Computed values

Formula	System	Method	Remark	Result
decomposition of surface-bound Al(CH₂CHCH₂)Cl₂ to surface-bound AlCl₂ and CH₂CHCH₂ on aluminum-terminated Ni₂Al₃(101̄1)	-	rev-vdW-DF2	-	Al-C distance in the transition state (breaking bond) 2.89 Å; magnitude of the transition state's imaginary frequency (rigid slab) 56 cm-1; zero-point correction to the forward barrier -0.01 eV
the reaction Al(CH3CH(CH2)CH3)2(Me-amd)* → Al(CH3CH(CH2)CH3)(Me-amd)* + CH3CH(CH2)CH3* on Al/Cu-terminated θ-CuAl2(101)	Me-amd: N,N'-dimethylacetamidinate	rev-vdW-DF2	-	Al-C distance in the transition state (breaking bond) 2.17 Å; magnitude of the transition state's imaginary frequency (rigid slab) 59 cm-1; net Bader charge on the adsorbate in the transition state -0.28 e; zero-point correction to the forward barrier 0.00 eV
reaction Al(C2H5)(acac)* → Al(acac)* + C2H5* on Al/Cu-terminated η2-CuAl(001) (axes b < c < a)	acac: acetylacetonate	rev-vdW-DF2	the barrier may be too low, as DFT didn't follow the whole path; a much lower path may exist	Al-C distance in the transition state (breaking bond) 3.35 Å; magnitude of the transition state's imaginary frequency (rigid slab) 2 cm-1; net Bader charge on the adsorbate in the transition state -0.43 e; zero-point correction to the forward barrier -0.04 eV
breakdown of Al(C2H5)3Cl already adsorbed on Al/Ru-terminated RuAl(110) into Al(C2H5)2Cl* and C2H5*	-	rev-vdW-DF2	-	Al-C distance in the transition state (breaking bond) 2.94 Å; magnitude of the transition state's imaginary frequency (rigid slab) 64 cm-1; net Bader charge on the adsorbate in the transition state -0.33 e; zero-point correction to the forward barrier 0.01 eV